Calculated properties

[scalar-relativistic r²SCAN] isolated neutral C–Sc diatomic system, energies in the center-of-mass system, collision at zero impact parameter, lowest state found (remark: not checked against measurements): classical turning point at 1000 eV = 0.3237 Å, classical turning point at 3000 eV = 0.1955 Å
[scalar-relativistic CCSD(T)] an isolated pair of neutral S and Y atoms, lowest electronic state found, head-on collision, by centre-of-mass energy (remark: not checked against measurements): classical turning point at 1 eV = 1.741 Å, classical turning point at 3 eV = 1.684 Å, classical turning point at 10 eV = 1.545 Å, classical turning point at 30 eV = 1.328 Å, classical turning point at 100 eV = 1.046 Å, classical turning point at 300 eV = 0.784 Å
[scalar-relativistic PBE0] isolated neutral Ar–Os diatomic system, energies in the center-of-mass system, collision at zero impact parameter, lowest state found (remark: not checked against measurements): classical turning point at 300 eV = 0.840 Å, classical turning point at 1000 eV = 0.605 Å, classical turning point at 3000 eV = 0.4277 Å
[scalar-relativistic LDA] an isolated pair of neutral F and Ni atoms, lowest electronic state found, head-on collision, by centre-of-mass energy (remark: not checked against measurements): classical turning point at 1000 eV = 0.3949 Å, classical turning point at 3000 eV = 0.2519 Å
[scalar-relativistic LDA] isolated neutral Mg–Cd diatomic system, energies in the center-of-mass system, collision at zero impact parameter, lowest state found (remark: not checked against measurements): classical turning point at 1000 eV = 0.516 Å, classical turning point at 3000 eV = 0.3464 Å
[scalar-relativistic CCSD(T)] an isolated pair of neutral I and Pt atoms, lowest electronic state found, head-on collision, by centre-of-mass energy (remark: not checked against measurements; lacks spin-orbit coupling, which matters here): classical turning point at 1 eV = 1.944 Å, classical turning point at 3 eV = 1.874 Å, classical turning point at 10 eV = 1.725 Å, classical turning point at 30 eV = 1.528 Å, classical turning point at 100 eV = 1.273 Å
[scalar-relativistic CCSD(T)] an isolated pair of neutral Cl and Ga atoms, lowest electronic state found, head-on collision, by centre-of-mass energy (remark: not checked against measurements): classical turning point at 1000 eV = 0.505 Å, classical turning point at 3000 eV = 0.3345 Å
[scalar-relativistic CCSD(T)] isolated neutral N–Sc diatomic system, energies in the center-of-mass system, collision at zero impact parameter, lowest state found (remark: not checked against measurements): classical turning point at 1 eV = 1.282 Å, classical turning point at 3 eV = 1.224 Å, classical turning point at 10 eV = 1.096 Å, classical turning point at 100 eV = 0.731 Å, classical turning point at 1000 eV = 0.3416 Å, classical turning point at 3000 eV = 0.209 Å
[scalar-relativistic CCSD(T)] isolated neutral Sr–W diatomic system, energies in the center-of-mass system, collision at zero impact parameter, lowest state found (remark: not checked against measurements; lacks spin-orbit coupling, which matters here; less sure, as one determinant describes the pair poorly): classical turning point at 1 eV = 2.282 Å, classical turning point at 3 eV = 2.005 Å
[scalar-relativistic LDA] isolated neutral As–I diatomic system, energies in the center-of-mass system, collision at zero impact parameter, lowest state found (remark: not checked against measurements): classical turning point at 1000 eV = 0.667 Å, classical turning point at 3000 eV = 0.4712 Å
[scalar-relativistic MP2] isolated neutral O–Ru diatomic system, energies in the center-of-mass system, collision at zero impact parameter, lowest state found (remark: not checked against measurements): classical turning point at 1000 eV = 0.4427 Å
[scalar-relativistic PBE0] isolated neutral He–Te diatomic system, energies in the center-of-mass system, collision at zero impact parameter, lowest state found (remark: not checked against measurements): classical turning point at 1 eV = 2.044 Å, classical turning point at 3 eV = 1.495 Å, classical turning point at 10 eV = 1.178 Å, classical turning point at 30 eV = 0.938 Å, classical turning point at 100 eV = 0.684 Å, classical turning point at 300 eV = 0.4651 Å
[scalar-relativistic r²SCAN] isolated neutral Ga–Sn diatomic system, energies in the center-of-mass system, collision at zero impact parameter, lowest state found (remark: not checked against measurements): classical turning point at 1 eV = 1.955 Å, classical turning point at 3 eV = 1.831 Å, classical turning point at 10 eV = 1.619 Å, classical turning point at 30 eV = 1.380 Å, classical turning point at 100 eV = 1.114 Å, classical turning point at 300 eV = 0.885 Å
[scalar-relativistic ωB97M-V] isolated neutral Fe–Cd diatomic system, energies in the center-of-mass system, collision at zero impact parameter, lowest state found (remark: not checked against measurements): classical turning point at 1000 eV = 0.609 Å, classical turning point at 3000 eV = 0.4332 Å
[scalar-relativistic ωB97M-V] an isolated pair of neutral S and Ba atoms, lowest electronic state found, head-on collision, by centre-of-mass energy (remark: not checked against measurements): classical turning point at 1 eV = 1.896 Å, classical turning point at 3 eV = 1.825 Å, classical turning point at 10 eV = 1.659 Å, classical turning point at 30 eV = 1.431 Å, classical turning point at 100 eV = 1.138 Å, classical turning point at 300 eV = 0.846 Å
[scalar-relativistic ωB97M-V] isolated neutral Sr–Pt diatomic system, energies in the center-of-mass system, collision at zero impact parameter, lowest state found (remark: not checked against measurements; lacks spin-orbit coupling, which matters here): classical turning point at 1 eV = 1.873 Å, classical turning point at 3 eV = 1.794 Å, classical turning point at 10 eV = 1.634 Å, classical turning point at 30 eV = 1.433 Å, classical turning point at 100 eV = 1.182 Å